PBE gives Ag2PdSn in Pm a density of states within about 0.2 eV of the Fermi energy of 0.396 states/eV per atom.
r²SCAN+SOC gives In2AlAsSb2 in P3m1 (+0.8% isotropic strain within the (0001) plane) (remark: doubtful) a density of states within about 0.2 eV of the Fermi energy of 0.025 states/eV per atom.